DFT results

## C15H9BrClF4IO3 (space group P-1)
r2SCAN+rVV10 results
average Bader volume of F: 14.8 Å³

## La3Au4In2 (space group C2/m, #12)
DFT-r2SCAN results
average Bader volume of La: 22.7 Å³
average Bader volume of Au: 28.0 Å³
average Bader volume of In: 23.3 Å³